Compound; System; Method; Remark; Result
the reaction Hf(NH3)(Cp)* → Hf(NH2)(Cp)* + H* on Hf/N-terminated HfN(100); -; rev-vdW-DF2; the barrier may be too low, as DFT didn't follow the whole path; "length of the breaking N-H bond in the transition state 1.22 angstrom; modulus of the imaginary harmonic frequency of the transition structure on a rigid slab 1027 cm^-1; q_Bader(ads) at the TS 0.02 e; zero-point energy contribution to the forward activation barrier -0.15 eV"
In at the Cu(111)/N-terminated wurtzite AlN(000-1) coincidence interface; one solute per 0.72 nm² of interface, lattice-matched at 13:9 surface cells with a 13.9° twist, mismatch strain of -2.2% and -2.2% taken up by AlN; RPBE; "the same calculation in r2SCAN missed its lab check; an idealized interface, with no sites tried inside the AlN; the cell's two interfaces act on each other across the thin layer; the fracture surfaces are metastable; the conductor would break within itself first"; Δ(2γ_int) per solute atom in the Rice-Wang model, solute on the Cu fracture surface (negative = embrittling) -0.28 eV
otherwise H-covered 3C-SiC(001)-2×1; "reaction PH2* → PH* + H* (decomposition of an adsorbed fragment; the group's H moves to a surface Si atom that is bonded to its site) at the two atoms of one dimer (Si-PH2 and bare Si), cell cross-section 1.52 nm² parallel to the surface"; RPBE//r²SCAN+rVV10; "not checked against measurements; the reference surface relaxed to a lower form"; energy change of the reaction -0.24 eV
(101) face of alpha-cristobalite SiO2 carrying 4.9 hydroxyls per square nanometre as single silanols; "C atom (in C2H6Ga; bonded to 2 H, C and Ga) of the adsorbed product of the step O-GaEt2* → O-GaHEt* + CH2=CH2 (earlier: GaEt3 binds at O-H and loses Et as C2H6), adsorbed at a surface density of 0.61 × 10¹⁴ per cm²"; r²SCAN+rVV10; the product may have lower forms; "C-H bond distance 1.09 angstrom; d_C-C 1.53 angstrom; C-Ga bond distance 1.95 angstrom; Δz above the uppermost heavy atom of the adsorbate-free surface 2.2 angstrom"